Calculated properties

- GeSb4Se7 (P-3m1): vdW-DF-cx energy of formation -0.26 eV per atom
- MgZnBeTe3 (P6_1): r2SCAN+rVV10 energy of formation -0.64 eV per atom
- Mn16TeS15 (I-43m): HSE06 hybrid DFT energy of formation -1.17 eV per atom
- BaSn2O5 (C2/c): HSE06 hybrid DFT energy of formation -2.00 eV per atom
- S3O9 (R3m): r2SCAN meta-GGA energy of formation -1.10 eV per atom [expt.: SO3 (phase not stated): formation enthalpy -454.51 kJ/mol (298.15 K)]
- BeGaAlGeN4 (I-4): HSEsol energy of formation -0.93 eV per atom
- BiAl2O3F3 (P63cm): r2SCAN+D4 energy of formation -3.06 eV per atom
- corundum-type Co2O3: HSE06 hybrid DFT energy of formation -1.27 eV per atom
- Y10HfN12 (I4mm): GGA-PBEsol energy of formation -1.75 eV per atom
- WMn2B4 (Immm): GGA-PBEsol energy of formation -0.45 eV per atom
- Ti5N6 (Cmme): r2SCAN meta-GGA energy of formation -1.75 eV per atom
- LiBiO3 (C2/m): HSE06 hybrid DFT energy of formation -1.15 eV per atom